First-principles data

According to r2SCAN meta-GGA, monoclinic LaCrO4Cl (C2/m) has a DOS effective mass md* of the conduction band of 3.5 mₑ, a Nc at 300 K of 1.6e+20 cm^-3, an energy separation to the next conduction band of 0.04 eV, a hole mass of 1.9 mₑ, a hole density-of-states effective mass of 10 mₑ and a valence band effective density of states Nv at 300 K of 8.1e+20 cm^-3. At the r2SCAN+rVV10 level, Rb4In2S5 (P-1) shows a DOS effective mass md* of the conduction band of 0.35 mₑ, a Nc at 300 K of 5.1e+18 cm^-3, an energy separation to the next conduction band of 0.92 eV, a hole mass of 6.9 mₑ, a hole density-of-states effective mass of 5.6 mₑ and a valence band effective density of states Nv at 300 K of 3.3e+20 cm^-3. According to r2SCAN+rVV10, orthorhombic NaHgAuSe2 (sodium mercury gold selenide) (Pccm) has a DOS effective mass md* of the conduction band of 0.39 mₑ, a Nc at 300 K of 6.1e+18 cm^-3, an energy separation to the next conduction band of 0.23 eV, a hole mass of 0.78 mₑ, a hole density-of-states effective mass of 1.8 mₑ and a valence band effective density of states Nv at 300 K of 6.1e+19 cm^-3. According to r2SCAN+U, RbPb2MoF8 (P2/m) has a DOS effective mass md* of the conduction band of 1.1 mₑ, a Nc at 300 K of 3.1e+19 cm^-3, a ΔE to next CB (same spin) of 0.25 eV, a hole mass of 22 mₑ, a hole density-of-states effective mass of 14 mₑ and a valence band effective density of states Nv at 300 K of 1.3e+21 cm^-3. According to r2SCAN+U, Rb3Ni2PaO6 (C2/m) has a DOS effective mass md* of the conduction band of 15 mₑ, a Nc at 300 K of 1.5e+21 cm^-3, a ΔE to next CB (same spin) of 0.10 eV, an energy of the opposite-spin conduction band minimum above the CBM of 0.01 eV, a hole mass of 4.0 mₑ and a hole density-of-states effective mass of 3.2 mₑ. According to r2SCAN+U, monoclinic MgCrP2O7 (P2_1/c) has a DOS effective mass md* of the conduction band of 13 mₑ, a Nc at 300 K of 1.1e+21 cm^-3, a ΔE to next CB (same spin) of 0.00 eV, a hole mass of 18 mₑ, a hole density-of-states effective mass of 17 mₑ and a valence band effective density of states Nv at 300 K of 1.8e+21 cm^-3. According to r2SCAN+rVV10, rhombohedral ordered RbI0.5Br0.375Cl0.125 (R-3m) has a DOS effective mass md* of the conduction band of 0.37 mₑ, a Nc at 300 K of 5.6e+18 cm^-3, an energy separation to the next conduction band of 0.83 eV, a hole mass of 4.2 mₑ, a hole density-of-states effective mass of 6.4 mₑ and a valence band effective density of states Nv at 300 K of 4e+20 cm^-3. According to r2SCAN meta-GGA, tetragonal Mn2ZrSe4 (manganese zirconium selenide) (P4_122) has a DOS effective mass md* of the conduction band of 0.23 mₑ, a Nc at 300 K of 2.7e+18 cm^-3, a ΔE to next CB (same spin) of 0.52 eV, an energy of the opposite-spin conduction band minimum above the CBM of 0.42 eV, a hole mass of 0.91 mₑ and a hole density-of-states effective mass of 0.63 mₑ. According to r2SCAN+rVV10, cubic K2SnBr6 (Fm-3m) has a DOS effective mass md* of the conduction band of 0.32 mₑ, a Nc at 300 K of 4.5e+18 cm^-3, an energy separation to the next conduction band of 3.45 eV, a hole mass of 1.4 mₑ, a hole density-of-states effective mass of 5.9 mₑ and a valence band effective density of states Nv at 300 K of 3.6e+20 cm^-3. According to r2SCAN+rVV10, orthorhombic Rb2LiPSe4 (Fddd) has a DOS effective mass md* of the conduction band of 3.7 mₑ, a Nc at 300 K of 1.8e+20 cm^-3, an energy separation to the next conduction band of 0.07 eV, a hole mass of 1.4 mₑ, a hole density-of-states effective mass of 2.4 mₑ and a valence band effective density of states Nv at 300 K of 9.2e+19 cm^-3. At the r2SCAN+rVV10 level, trigonal ordered RbGdTe0.5S1.5 (P3m1) shows a DOS effective mass md* of the conduction band of 1.2 mₑ, a Nc at 300 K of 3.1e+19 cm^-3, a ΔE to next CB (same spin) of 0.01 eV, a hole mass of 0.84 mₑ, a hole density-of-states effective mass of 1.9 mₑ and a valence band effective density of states Nv at 300 K of 6.7e+19 cm^-3. According to r2SCAN+U, orthorhombic MgFeCrO4 (magnesium iron chromium oxide) (Imma) has a DOS effective mass md* of the conduction band of 3.4 mₑ, a Nc at 300 K of 1.6e+20 cm^-3, a ΔE to next CB (same spin) of 0.17 eV, an energy of the opposite-spin conduction band minimum above the CBM of 1.93 eV, a hole mass of 2.0 mₑ and a hole density-of-states effective mass of 1.2 mₑ. At the r2SCAN+rVV10 level, tetragonal Fr3PtH5 (francium platinum hydride) (P4/mbm) shows a DOS effective mass md* of the conduction band of 1.3 mₑ, a Nc at 300 K of 3.8e+19 cm^-3, an energy separation to the next conduction band of 0.00 eV, a hole mass of 0.61 mₑ, a hole density-of-states effective mass of 0.59 mₑ and a valence band effective density of states Nv at 300 K of 1.1e+19 cm^-3. According to r2SCAN+rVV10, Cs2NaGdBr6 (Fm-3m) has a DOS effective mass md* of the conduction band of 26 mₑ, a Nc at 300 K of 3.4e+21 cm^-3, a ΔE to next CB (same spin) of 0.05 eV, an energy of the opposite-spin conduction band minimum above the CBM of 0.92 eV, a hole mass of 1.9 mₑ and a hole density-of-states effective mass of 6.7 mₑ. According to r2SCAN+rVV10, triclinic C18H22CoN4O16 (P-1) has a DOS effective mass md* of the conduction band of 6.3 mₑ, a Nc at 300 K of 3.9e+20 cm^-3, a ΔE to next CB (same spin) of 0.02 eV, an energy of the opposite-spin conduction band minimum above the CBM of 0.00 eV, a hole density-of-states effective mass of 10 mₑ and a valence band effective density of states Nv at 300 K of 8.2e+20 cm^-3. According to r2SCAN+rVV10, trigonal Cs2TmLuS4 (cesium thulium lutetium sulfide) (P-3m1) has a DOS effective mass md* of the conduction band of 1.1 mₑ, a Nc at 300 K of 2.9e+19 cm^-3, an energy separation to the next conduction band of 0.39 eV, a hole mass of 1.0 mₑ, a hole density-of-states effective mass of 2.5 mₑ and a valence band effective density of states Nv at 300 K of 9.7e+19 cm^-3. At the r2SCAN meta-GGA level, La5Y11O24 (P1) shows a DOS effective mass md* of the conduction band of 0.64 mₑ, a Nc at 300 K of 1.3e+19 cm^-3, an energy separation to the next conduction band of 0.55 eV, a hole mass of 5.4 mₑ, a hole density-of-states effective mass of 6.4 mₑ and a valence band effective density of states Nv at 300 K of 4.1e+20 cm^-3. According to r2SCAN meta-GGA, TlTa3O6(SeO3)2 (P-3m1) has a DOS effective mass md* of the conduction band of 2.2 mₑ, a Nc at 300 K of 8.4e+19 cm^-3, an energy separation to the next conduction band of 0.14 eV, a hole mass of 3.0 mₑ, a hole density-of-states effective mass of 3.9 mₑ and a valence band effective density of states Nv at 300 K of 1.9e+20 cm^-3. According to r2SCAN meta-GGA, LaAcPa2O8 (I-4m2) has a DOS effective mass md* of the conduction band of 7.1 mₑ, a Nc at 300 K of 4.7e+20 cm^-3, an energy separation to the next conduction band of 0.09 eV, a hole mass of 1.4 mₑ, a hole density-of-states effective mass of 4.1 mₑ and a valence band effective density of states Nv at 300 K of 2.1e+20 cm^-3. According to r2SCAN+rVV10, orthorhombic Sr2GeTe4 (Ama2) has a DOS effective mass md* of the conduction band of 0.30 mₑ, a Nc at 300 K of 4.2e+18 cm^-3, an energy separation to the next conduction band of 1.04 eV, a hole mass of 1.1 mₑ, a hole density-of-states effective mass of 1.9 mₑ and a valence band effective density of states Nv at 300 K of 6.6e+19 cm^-3. According to r2SCAN+rVV10, orthorhombic MgCd2MnTe4 (magnesium cadmium manganese telluride) (Pmm2) has a DOS effective mass md* of the conduction band of 0.23 mₑ, a Nc at 300 K of 2.7e+18 cm^-3, a ΔE to next CB (same spin) of 0.35 eV, a hole mass of 1.0 mₑ, a hole density-of-states effective mass of 1.9 mₑ and a valence band effective density of states Nv at 300 K of 6.5e+19 cm^-3. According to r2SCAN meta-GGA, triclinic LiNp4O12 (lithium neptunium oxide) (P-1) has a DOS effective mass md* of the conduction band of 2.9 mₑ, a Nc at 300 K of 1.2e+20 cm^-3, a ΔE to next CB (same spin) of 0.02 eV, an energy of the opposite-spin conduction band minimum above the CBM of 0.10 eV, a hole mass of 29 mₑ and a hole density-of-states effective mass of 12 mₑ. At the r2SCAN+rVV10 level, monoclinic FrAuCl4 (francium gold chloride) (C2/c) shows a DOS effective mass md* of the conduction band of 5.9 mₑ, a Nc at 300 K of 3.6e+20 cm^-3, an energy separation to the next conduction band of 0.13 eV, a hole mass of 3.0 mₑ, a hole density-of-states effective mass of 5.1 mₑ and a valence band effective density of states Nv at 300 K of 2.9e+20 cm^-3. According to r2SCAN meta-GGA, cubic ordered Mg2Sn0.75Ge0.25 (Pm-3m) has a DOS effective mass md* of the conduction band of 1.2 mₑ, a Nc at 300 K of 3.3e+19 cm^-3, an energy separation to the next conduction band of 0.00 eV, a hole mass of 0.30 mₑ, a hole density-of-states effective mass of 1.3 mₑ and a valence band effective density of states Nv at 300 K of 3.9e+19 cm^-3.